Simulation summary

We ran optB88-vdW on Cd substituting for Ag in Sr6AgCu (P-31c) (1 in 4) and found that its DOS within ~0.4 eV of EF is 0.903 states/eV per atom.